- Mo12PtSi3 (Pmmm): r²SCAN DOS within ~0.4 eV of E_F 0.493 states/eV per atom
- Ti4AlSb (titanium aluminum antimonide) (C2/m): PBEsol+DMFT theoretical E_gap 0.00 eV
- Ge2N2O (Cmc21): optB88-vdW theoretical E_gap 2.86 eV
- A15 Ti3Ir: BLYP DOS within ~0.4 eV of E_F 1.376 states/eV per atom
- ordered In0.625Al0.375As (Pm), neutral As vacancy (site 8 of 8), 32-atom cell: r²SCAN (remark: doubtful: the moment doesn't fit the electron count, so bands are partly filled on this k-mesh) net magnetic moment of the simulation cell (spin only) 0.889 Bohr magnetons, largest on-site spin moment 0.097 Bohr magnetons
- iron disilicide (Cmce), Cd-for-Si substitution (site 2 of 2), 6.25% Cd: r²SCAN+rVV10 net magnetic moment of the simulation cell (spin only) 2 Bohr magnetons, largest on-site spin moment 1.342 Bohr magnetons
- intermetallic Zr3Pd4 (R-3), Li-for-Pd substitution (site 2 of 3), 1 in 16: r²SCAN DOS within ~0.4 eV of E_F 0.699 states/eV per atom
- LaNb2O6 (lanthanum niobium oxide) (C2/m), (110)-oriented surface, 14.7 Å film: GGA-PBEsol ionization potential 3.67 eV
- MoPd6Al (P4/mmm): GGA-PBEsol lattice constant a 3.857 Å, cell length c 7.756 Å
- ordered Al0.8In0.2P0.6Sb0.4 (Imm2): r²SCAN mean bond length at the Al site for 4-fold coordination 2.520 Å
- intermetallic La2Ni3Pd3Au (Cm): r²SCAN DOS within ~0.4 eV of E_F 0.729 states/eV per atom
- intermetallic Ti5NiGa4(110) (P4/mmm), 7.8 Å film: HISS vacuum work function 4.23 eV
- Cr2Ti2NbN5 (I4mm), neutral Cr vacancy (site 2 of 2), 50-atom cell, from the pure elements: SevenNet-l3i5 (machine-learned potential) (remark: not the ground state) formation energy 0.81 eV
- Sn3Ge3S4Se8, two-dimensional (2D) nanosheet: WC hole conductivity effective mass (directional harmonic mean) 0.354 m0
- MnRhCl6 (manganese rhodium chloride) (C2): r²SCAN+rVV10 (remark: doubtful: the gap is so narrow that the bands may be inverted) average electron effective mass 2.33 m0
- Ba3Zn2Sn2Pb2 (Cm): BEEF-vdW DOS within ~0.4 eV of E_F 0.339 states/eV per atom
- Ca3Ga2Ge4 (C2/m), (010) surface, 4.1 Å film: GGA-PBEsol (remark: doubtful: the gap is so narrow that the bands may be crossed or inverted) theoretical direct gap E_g,dir 0.016 eV
- InSb3Se6(010) (P21/m), 4.1 Å film: DFT-LDA (remark: doubtful: it includes the strain energy of another functional's geometry) E_surf 0.29 J m⁻²
- LaSn2Sb (lanthanum tin antimonide) (P4/mmm), Cd-for-Sb substitution, 1 in 8: GGA-PBEsol substitutional energy 0.33 eV
- ordered CuAlTe0.75Se0.25S (P1): GGA-PBEsol (remark: doubtful) hole conductivity effective mass (directional harmonic mean) 0.364 m0
- Na2LaSbTe4 (P2/m): DFT-LDA heat of formation -0.91 eV atom⁻¹
- Ti2WAl (P4/mmm), (110) surface, 11.4 Å film: DFT-LDA (remark: doubtful: it includes the strain energy of another functional's geometry) E_surf 2.48 J m⁻²
- Y6CSe5(010) (C2/m), 11.9 Å film: r²SCAN+SOC DOS within ~0.2 eV of E_F 0.628 states/eV per atom
- Nb3VN4 (P3m1), (11-20) surface, 6.2 Å film: r²SCAN CBM depth below vacuum 3.90 eV